{"formula": "Ag6Al", "case": "(101) film, about 9 Å thick ({771} on the underlying cubic axes), with Cu for the outermost Ag", "xc": "HSE06", "remark": "doubtful", "average DOS within approximately ±0.2 eV of the Fermi level [states/eV per atom]": 0.244}
{"formula": "alpha-molybdenum diboride (11-20)", "sg": "P6/mmm", "case": "4.5 Å film", "xc": "r2SCAN+rVV10", "average DOS within approximately ±0.2 eV of the Fermi level [states/eV per atom]": 0.557}